Calculations on the gas-phase reaction TiMe(OMe)3 → Ti(OMe)3 + Me with a collision-limit estimate on ωB97M(2)//PBE0-D3(BJ) (remark: not checked against measurements) yield an upper bound on log10(k∞/s⁻¹) at 200 °C of -7.7, an upper bound on log10(k∞/s⁻¹) at 300 °C of -3.1 and an upper bound on log10(k∞/s⁻¹) at 400 °C of 0.2.
With DD-PBE0 on HSE06 geometries, we obtain for Si on Hf's site next to W on Hf's site in HfZrO4 (Pc) (polar orthorhombic phase, Hf and Zr in alternate (001) planes, charge 0, spin 1, about C1 symmetry, nucleus: Zr with 7 O at 2.06 to 2.26 Å, 3.35 Å from the atom with the most spin) a Voronoi spin population of the atom of 0.009 electrons.
With RPBE//rev-vdW-DF2, we obtain for the reaction cod* → cyclo[CCH2CH2CHCHCH2CH2CH]* + H* on Al/Cu-terminated θ-CuAl2(101) (cod: 1,5-cyclooctadiene) a saddle-point energy with respect to the gaseous reactant of 1.60 eV.
With r2SCAN with HSE06 band edges + a polaron self-interaction correction, we obtain for Nb_Ge in alpha-quartz germania (P3_121) (remark: less sure for a partly filled d or f shell; a charge may not be stable; the host's gap may be too narrow; this method missed its lab check) a (+/0) donor level above the valence band of 4.60 eV and a (+/0) donor level below the conduction band of 0.88 eV.
With PBEsol, we obtain for the band of the symmetric C-H stretch of CH3 bonded to C (one mode per cell) at the reacting site after the step O-H* + SiMe3(OEt) → O-SiMe2(OEt)* + CH4 on α-cristobalite SiO2(101) with a single-silanol density of 4.9 nm⁻² (cell covering 1.6 square nanometres) (remark: such values missed their lab check in r2SCAN+rVV10; the product may have lower forms) a wave number (harmonic) of 2960 cm-1.
Calculations on heavily doped InSb (F-43m) with 1.56% substitution of Sb by Se ([Se] = 2.3×10²⁰ cm⁻³) (ordered doping with neutral centers, lattice parameters constrained to undoped r2SCAN+rVV10 values, excluding spin-orbit coupling) with LAK on r2SCAN geometries (remark: not checked against measurements) yield a rigid-band EF − E_CBM of the pure host at equal electron concentration of 0.763 eV and a Fermi-level DOS of the undoped crystal in the rigid-band approximation (RBA) at the same electron density n of 1.9e+21 per eV per cm³.
Calculations on Fe on Ga's site next to In on Ga's site in beta-Ga2O3 (C2/m) (charge +1, spin 2, on the Ga site with 6 O at a mean 2.00 Å and the Ga site with 6 O at a mean 2.00 Å, about C1 symmetry, nucleus: Ga with 4 O at 1.82 to 1.89 Å, 3.39 Å from the atom with the most spin) with PBEsol on HSE06 geometries (remark: the ground state is unsure) yield a nuclear quadrupole coupling constant (NQCC) of gallium-69 of 22.4 MHz and a Voronoi spin population of the atom of 0.007 electrons.
With rev-vdW-DF2, we obtain for an ordered monolayer of the aminosilane C15H35NOSi (O-H* + R-SiMe2(NMe2) → O-SiMe2R* + HNMe2, R = 11-hydroxyundecyl) on 4H-SiC(0001) surface with 1 ML OH (one per outermost Si atom) (Γ = 2.04 molecules nm⁻², 1/cell) (remark: this kind of calculation missed its lab check; on the hexagonally stacked one of this polytype's two terraces; the reference surface relaxed to a lower form) a SAM thickness (uncoated surface's top atom to molecules' top atom, H atoms excluded) of 8.1 angstrom.
With r2SCAN, we obtain for a Zn atom (bonded to 4 O; 3.68 Å from the defect) at an O vacancy (charge 0; the missing O was bonded to 4 In; nearest metals In at 1.7 Å, In at 2.4 Å, In at 2.5 Å, In at 2.8 Å and Zn at 3.7 Å) in amorphous indium zinc oxide with an atomic In:Zn ratio of 2:1 (remark: such values missed their lab check; a learned potential made the glass; includes a lasting rearrangement of the glass; the sign means little, as η is near 1) a QCC C_Q for Zn-67 of -15.4 MHz and a quadrupole asymmetry parameter η of 0.99.
Calculations on interstitial Ta (Ta_i) diffusion in hexagonal NbN (niobium nitride) (P-6m2) with PBEsol on r2SCAN geometries (remark: not checked against measurements; the whole cell distorts, so it may depend on the cell's size; a lower path may be missing) yield an Em along [001] of 2.77 eV, a migration barrier in all three dimensions of 2.82 eV and a highest saddle-point energy along the Ta diffusion path relative to bulk Ta of 14.08 eV.
With ωB97M-V/SMD//B3LYP-D4, we obtain for the wet-etch step in which HF and H3O⁺ in water jointly break the Hf-O bond of the HfO2 cluster model Hf(OH)3-OHf(OH)3 (1 M pre-complexed etchant, +3 explicit H2O, new metal-ligand bond forms first) (remark: this method missed its lab check; the metal has fewer neighbors than in many solids, so may react far more easily than its film; the metal may hold too few waters; ωB97M-V's barriers on metals are below measured ones; forms with a further bridge, which can be much lower, were left out) a gas-phase electronic contribution to ΔG‡ at 25 °C of 65.1 kJ mol⁻¹, an implicit-solvent correction to the activation free energy at 25 °C of -12.1 kJ mol⁻¹, a contribution of the zero-point energy change to the free energy of activation at 25 °C of -2.9 kJ mol⁻¹, a thermal enthalpy contribution to ΔG‡ at 25 °C of -0.9 kJ mol⁻¹ and a contribution of the entropy of activation to ΔG‡ at 25 °C (−TΔS‡) of 2.4 kJ mol⁻¹.
Calculations on the reaction AlF3* → AlF2* + F* on Rh(100) with harmonic transition-state theory on r2SCAN+rVV10//rev-vdW-DF2 (remark: the same calculation in rev-vdW-DF2 missed its lab check on barriers) yield a 200 °C forward rate constant, log10(k/s⁻¹) of 3.6, a 300 °C forward rate constant, log10(k/s⁻¹) of 5.2, a 400 °C forward rate constant, log10(k/s⁻¹) of 6.3, a log10 of the backward rate constant in site⁻¹ s⁻¹ at 300 °C and unit coverages of 11.0 and a log10 of the reaction probability per gas-surface collision at 300 °C of 0.0.
With r2SCAN, we obtain for tetragonal NbAl3 (niobium trialuminide) (I4/mmm) (D022, uniaxial [001] tension under a fixed hydrostatic pressure of 8 GPa, all other stress components relaxed, stress and strain taken as increments from the hydrostatic state) a strain perpendicular to both the pulling direction and [100] at 1% axial extension of -0.2 %, a strain perpendicular to both the pulling direction and [100] at 2.5% axial extension of -0.4 %, a strain perpendicular to both the pulling direction and [100] at 5% axial extension of -0.7 %, a strain perpendicular to both the pulling direction and [100] at 7.5% axial extension of -0.9 %, a strain perpendicular to both the pulling direction and [100] at 10% axial extension of -1.1 % and a strain perpendicular to both the pulling direction and [100] at 12.5% axial extension of -1.3 %.
With r2SCAN on HSE06 geometries, we obtain for Co_Al in wurtzite aluminum nitride (charge -1, spin 3/2, about C3v symmetry, nucleus: Co with 4 N at 2.02 to 2.03 Å, part of the defect and with the most spin) a Voronoi spin population of the atom of 2.544 electrons.
With HSE06-D3(BJ)//r2SCAN+rVV10, we obtain for the reaction N-SiH(NMe2)2* + NH2 → N-SiH(NMe2)(NMeCH2)* + NH3 (hydrogen abstraction by a radical; following N-H* + SiH(NMe2)3 → N-SiH(NMe2)2* + HNMe2; the grafted Si is bonded to one NH of the surface) on β-Si3N4(0001) functionalized with 6.0 NH2 and 6.0 NH per square nanometer (calculated in a cell of 1.50 square nanometers) (remark: not checked against measurements; no other adsorption site was searched) a reactant adsorption energy (negative if bound) of -0.07 eV.
With r2SCAN+rVV10, we obtain for the reaction C(CH3)3* → H* + CH2C(CH3)2(g) (β-hydride elimination; the group's β H atom goes to a surface As atom that is two bonds from its site) at the two atoms of one dimer (As-C(CH3)3 and bare As) on otherwise clean GaAs(001)-c(4×4)β (central member of a block of dimers, supercell area 1.28 nm²) (remark: the saddle covers only part of the step) a change in activation barrier due to zero-point energy of -0.23 eV.
With HSE06 on r2SCAN geometries, we obtain for an O atom (bonded to 3 In and 1 Ga; 3.10 Å from the defect) at an O vacancy (charge 0; the missing O was bonded to 2 In and 2 Ga; nearest metals In at 1.8 Å, Ga at 2.1 Å, Ga at 2.1 Å, In at 2.6 Å and Ga at 3.3 Å) in amorphous indium gallium oxide with an atomic In:Ga ratio of 1:2 (remark: such values missed their lab check; a learned potential made the glass) a ¹⁷O quadrupole coupling constant (C_Q) of -3.18 MHz.
Calculations on a shorted thin-film capacitor of wurtzite-structured Zn0.67Mg0.33O(0001) with Ni-terminated NiAl(001) as top and bottom electrodes (8-cation-layer monodomain film, minority cations ordered in zigzag chains, sharp interfaces, CsCl-structure NiAl electrodes strained to the film lattice) with r2SCAN+rVV10 (remark: not checked against measurements) yield an out-of-plane strain at the film centre with respect to bulk constrained to the same in-plane lattice of 0.1 % and a mean out-of-plane polar cation–anion displacement δz in the bulk crystal of 0.61 angstrom.
With r2SCAN, we obtain for interstitial N in monoclinic ZrO2 (P21/c) (net spin 0 μB at charge +1 and 1 μB at charge 0, in a metastable form at charge +1) (remark: a lower electronic state was found; one charge is never the lowest (negative U); one vibration describes it poorly; the host also self-traps holes; such barriers missed their lab check, and real ones can be far lower) a classical thermal barrier for hole capture from the 1D configuration-coordinate model, starting charge state 0 of 0.00 eV.
With PBE0-D3(BJ)/SMD//B3LYP-D4, we obtain for the aqueous cleavage of the Si-O bond of Si(CH3)(OH)2-OSiH3 (a cluster model of a low-k organosilicate) by water (helped by acetic acid) (3 further explicit waters, etchant at 1 mol/L, associative path) (remark: this method missed its lab check; in ωB97M-V/SMD it lies below a neighboring minimum, so is no barrier from that side) a Gibbs free energy change at 25 °C from the separated reactants to transition state 1 (Si-O bond-forming step) of 71.8 kJ mol⁻¹.
With LC-ωPBE-D3(BJ)/SMD//B3LYP-D4, we obtain for the aqueous cleavage of the Sn-O bond of Sn(OH)-OSnOH (a cluster model of SnO) by F⁻ (3 further explicit waters, etchant at 1 mol/L, a path on which the metal first binds the new group) (remark: this method missed its lab check; the metal has fewer neighbors than in many solids, so may react far more easily than its film; the metal may hold too few waters; ωB97M-V's barriers on metals are below measured ones; forms with a further bridge, which can be much lower, were left out) a largest free energy barrier at 25 °C measured from the reactants or any preceding minimum of 30.2 kJ mol⁻¹ and a log10 of the Eyring rate constant per bond (s⁻¹) at 25 °C and 1 M etchant of 7.5.
Calculations on NiI* → Ni* + I* on Al-terminated NiAl(100) with harmonic transition-state theory on optB88-vdW//rev-vdW-DF2 (remark: the same calculation in rev-vdW-DF2 missed its lab check on barriers) yield a 200 °C forward rate constant, log10(k/s⁻¹) of 9.5, a 300 °C forward rate constant, log10(k/s⁻¹) of 10.0, a 400 °C forward rate constant, log10(k/s⁻¹) of 10.3 and a log10 of the backward rate constant in site⁻¹ s⁻¹ at 300 °C and unit coverages of 10.7.
Calculations on (CH3)2NNH2 adsorbed on Mo(110) already carrying 10.7 CO adsorbates per square nanometre (1.12 nm² of surface per periodic cell) with RPBE//rev-vdW-DF2 (remark: the same calculation in rev-vdW-DF2 missed its lab check on clean surfaces) yield an adsorbate binding energy (negative = attractive) of 1.63 eV and an adsorption energy penalty vs. the clean surface (positive = weaker binding) of 2.24 eV.
Calculations on the reaction Al(hfac)(CH3)2* → Al(hfac)(CH3)* + CH3* on Al/Cu-terminated η2-CuAl(001) (axes b < c < a) (hfac: hexafluoroacetylacetonate) with r2SCAN+rVV10//rev-vdW-DF2 (remark: this method puts whole depositions too far uphill) yield a reaction energy for separately adsorbed reactants and products of -0.55 eV.
Calculations on the reactant complex (RC) of the protolysis MoO2Cl2(g) + CH3SH(g) → MoO2(CH3S)Cl(g) + HCl(g) (singlet spin state) with ωB97M-V//ωB97X-D3(BJ) (remark: not checked against measurements) yield a H_rel (298 K, separated reactants as zero) of -30.7 kJ mol⁻¹.
With r2SCAN+rVV10, we obtain for a Hf atom (bonded to 4 N, and to O of the surface) of intact adsorbed Hf(NEt2)4 on amorphous Al2O3 with 7.2 OH per nm² (coverage 0.45 per nm²) (remark: one small patch, and a learned potential made the glass; the surface is metastable, as it has a lower form; at best metastable, as a reacted form is lower) a minimum Hf–N bond length of 2.06 angstrom, a longest Hf–N bond of 2.15 angstrom, an interatomic distance of the Hf-O bond (adsorbate to substrate) of 2.31 angstrom and a vertical distance above the highest heavy atom of the adsorbate-free surface of 1.7 angstrom.
With CCSD(T)//ωB97X-D3(BJ), we obtain for Ir(CH2CHCH2)(CO)2 + HI → IrH(CH2CHCH2)I(CO)2 (gas phase, oxidative addition) (remark: the same calculation in ωB97M-V missed its lab check on activation energies; its basis overbinds saddles with such heavy atoms, so the barrier is probably too low) a H(TS) − H(separated reactants) at 298 K on the singlet (S = 0) surface of -25.4 kJ mol⁻¹.
Calculations on the In_Zn-V_Zn complex in B4 zinc oxide (energetically preferred configuration in each charge state) with DD-r2SCAN (remark: not checked against measurements) yield an algebraically smallest eigenvalue of Pij, the elastic dipole tensor, in the +1 charge state with EF at the valence-band edge (positive if the crystal expands) of 6.0 eV, an intermediate principal component of the defect elastic dipole in charge state +1, Fermi energy at the valence-band maximum, positive for a defect that expands the host of 12.4 eV and a largest principal value of the elastic dipole tensor in charge state +1 with the Fermi level at the VBM (positive for lattice expansion) of 12.4 eV.
Calculations on a SnSSe (S-Sn-Se from the bottom) on ZrSe2 bilayer midway between AbC AcB and AbC BaC stacking (stacking listed bottom to top, anions in uppercase, layers strained to a common in-plane lattice constant) with rev-vdW-DF2 (remark: not checked against measurements; rough, as the gap is nearly or fully closed; sensitive to the choice of valence shells) yield a ΔE vs. AbC AcB stacking of 21.72 meV per unit cell and an interlayer distance between facing atomic planes of 3.077 angstrom.
With r2SCAN on r2SCAN+rVV10 geometries, we obtain for an N atom (in C8H24N4Ta; bonded to 2 C and Ta; one of 2 alike) of reacted Ta(NMe2)5 (split into C8H24N4Ta (on Ni and Si) and C2H6N (on Ni and Si)) on clean NiSi(010) surface (indexed in Pnma with b as the shortest axis) (coverage 0.44 × 10¹⁴ cm⁻²) (remark: the thin slab distorts; the surface is metastable, as it has a lower form; other products may be lower; a charge-transfer final state, so the main line may lie higher) a Bader charge of N with the core hole (hole charge included) of -1.18 e and a change in adsorbate Bader electron population from the ground state to the core-hole state (overestimates electron transfer) of 0.74.
Calculations on the reaction N2H4(g) + Cl* → N2H3* + HCl(g) (exchange with a surface group; the molecule's H atom bonds to the surface group's Cl atom, and the rest of the molecule stays on the surface) at a surface Ga atom on (11-20) face of GaN, otherwise bare (next to one H-capped N atom, supercell area 1.14 nm²) with RPBE//r2SCAN+rVV10 (remark: not checked against measurements) yield a reactant adsorption energy (negative if bound) of -1.24 eV and an overall reaction energy ΔE (isolated reactants → isolated products) of 0.74 eV.
With r2SCAN, we obtain for the B_Mg-Ti_Mg complex in cubic MgO (magnesium oxide) (Fm-3m) (charge +3, Cs symmetry, atom: the defect's B, with 3 O and 3 Mg as neighbours) an Einstein frequency along the stiffest axis (all other atoms fixed) of 1019 cm-1, a middle principal Einstein frequency of the atom with the rest of the lattice held fixed of 1005 cm-1 and a ν̃_E (softest axis, all other atoms fixed) of 661 cm-1.